Simulation summary

Formula & Space group & System & Method & Remark & Result \\
\hline
chalcopyrite AlGaAs$_{2}$ & - & arsenic antisite on the aluminum site ($\mathrm{As_{Al}}$) & r²SCAN with HSE06 band edges & further charges may be stable & number of unpaired electrons in the +2 charge state 0.00; number of unpaired electrons in the +1 charge state 1; number of unpaired electrons in the 0 charge state 0.00; number of unpaired electrons in the -2 charge state 0.00 \\
MgN$_{2}$H$_{6}$Cl$_{2}$ & C2/m, #12 & manganese incorporated on the magnesium sublattice ($\mathrm{Mn_{Mg}}$) & r²SCAN+rVV10 with HSE06 band edges & The perfect crystal gains by a distortion that a defect or a carrier set off in another calculation, so it is probably unstable at 0 K, and these numbers are for the undistorted form & number of unpaired electrons in the +2 charge state 3; number of unpaired electrons in the +1 charge state 4; number of unpaired electrons in the 0 charge state 5 \\